hydroxylated monoclinic HfO2(-111), with 2.3 terminal OH, 2.3 bridging OH and 2.3 H2O per nm², one impact of a neutral 25 eV Ar atom, incident at 90° to the surface plane, undeflected path 1.16 Å from H and 1.18 Å from O, respectively 0.2 Å above and 0.3 Å below the highest host atom, depth positive below that atom, target temperature 0 K by r2SCAN molecular dynamics (remark: one trajectory, not a mean) => distance from the projectile to its nearest atom (at 1.2 fs) 2.96 Å, distance from the projectile to its nearest atom (at 7.1 fs) 2.38 Å, distance from the projectile to its nearest atom (at 13 fs) 1.89 Å, distance from the projectile to its nearest atom (at 19 fs) 1.80 Å, distance from the projectile to its nearest atom (at 26.1 fs) 1.93 Å, distance from the projectile to its nearest atom (at 33.9 fs) 2.35 Å
Si(100)-(2×1), with one Br on each dimer atom, one impact of a neutral 50 eV Ar atom, incident at 55° from the normal, on a line that passes 1.80 Å from Br 2.1 Å above the top and 1.84 Å from Br 2.1 Å above the top, slab at 0 K, depths below the host's highest atom, negative above it by r2SCAN molecular dynamics (remark: one trajectory, not a mean) => distance from the projectile to its nearest atom (at 26 fs) 2.28 Å, distance from the projectile to its nearest atom (at 30.4 fs) 1.99 Å, distance from the projectile to its nearest atom (at 77.1 fs) 2.25 Å, distance from the projectile to its nearest atom (at 104.2 fs) 1.52 Å, distance from the projectile to its nearest atom (at 133.9 fs) 2.82 Å, distance from the projectile to its nearest atom (at 224.8 fs) 3.73 Å